Calculated properties

ReBe₄Cd₃Sn₈P₁₆ (I4̄) was studied in r2SCAN meta-GGA, where its net magnetization equals 0.00 μ_B/atom.
Within r2SCAN+rVV10, Ba₂AuInO₄ (P4/mmm) is found to have a net magnetization of 0.00 μ_B/atom.